Calculated properties

Iron substituting for hafnium in zircon-type HfO₄Si (charge -1, spin 5/2, about D2d symmetry, nucleus: O with 1 Si at 1.61 Å, 1 Hf at 2.06 Å and 1 Fe at 2.32 Å, 2.32 Å from the atom with the most spin, mean of 4 alike) was studied in r2SCAN on HSE06 geometries, where its quadrupole coupling eQVzz/h of ¹⁷O equals -2.65 MHz and its net spin on the atom (in its Voronoi cell) equals 0.072 electrons.
Lutetium substituting for hafnium in ferroelectric orthorhombic HfO₂ (charge +1, spin 1, about C1 symmetry, nucleus: O with 3 Hf at 2.05 to 2.29 Å, 2.36 Å from the atom with the most spin) was studied in r2SCAN on HSE06 geometries (remark: a lower, rearranged state exists; the electron may be partly the host's own), where its quadrupole coupling eQVzz/h of ¹⁷O equals -4.89 MHz and its net spin on the atom (in its Voronoi cell) equals 0.306 electrons.
Ir on Al's site in alpha-Al2O3 (R-3c) (charge -1, spin 1/2, about C1 symmetry, nucleus: O with 4 Al at 1.85 to 2.01 Å, 4.75 Å from the atom with the most spin) was studied in r2SCAN on HSE06 geometries, where its quadrupole coupling eQVzz/h of ¹⁷O equals 3.20 MHz and its net spin on the atom (in its Voronoi cell) equals 0.007 electrons.
The chlorine-tantalum pair (Cl_O–Ta_Zr) in baddeleyite (O₂Zr) (charge +1, spin 1/2, on the O site with 3 Zr at a mean 2.09 Å, about C1 symmetry, nucleus: O with 1 Ta at 2.03 Å and 3 Zr at 2.17 to 2.30 Å, 2.03 Å from the atom with the most spin) was studied in r2SCAN on HSE06 geometries, where its quadrupole coupling eQVzz/h of ¹⁷O equals -1.06 MHz and its net spin on the atom (in its Voronoi cell) equals 0.067 electrons.
The aluminum-tin pair (Al_Si–Sn_Si) in alpha-quartz O₂Si (P3₂21) (charge 0, spin 1/2, about C1 symmetry, nucleus: O with 1 Si at 1.59 Å and 1 Al at 1.69 Å, 2.67 Å from the atom with the most spin) was studied in r2SCAN on HSE06 geometries (remark: HSE06, which gave the structure, may spread the hole too far), where its quadrupole coupling eQVzz/h of ¹⁷O equals -3.10 MHz and its net spin on the atom (in its Voronoi cell) equals 0.072 electrons.
Within PBEsol on HSE06 geometries, the scandium-vacancy pair (Sc_Hf–V_O) in ordered Hf₀.₅Zr₀.₅O₂ (Pc) (polar orthorhombic phase, Hf and Zr in alternate (001) planes, charge +2, spin 1/2, on the O site with 2 Hf and 1 Zr at a mean 2.11 Å, about C1 symmetry, nucleus: O with 1 Hf at 2.06 Å, 1 Sc at 2.10 Å and 1 Zr at 2.20 Å, 2.72 Å from the atom with the most spin) (remark: the sign means little, as η is near 1) is found to have a quadrupole coupling eQVzz/h of ¹⁷O of 0.79 MHz.
The beryllium-fluorine pair (Be_Ga–F_O) in β-Ga₂O₃ (C2/m) (charge +1, spin 1/2, on the Ga site with 4 O at a mean 1.84 Å and the O site with 3 Ga at a mean 1.91 Å, about C1 symmetry, nucleus: O with 1 Be at 1.74 Å and 2 Ga at 1.93 to 2.13 Å, with the most spin) was studied in r2SCAN on HSE06 geometries, where its quadrupole coupling eQVzz/h of ¹⁷O equals -8.28 MHz and its net spin on the atom (in its Voronoi cell) equals 0.663 electrons.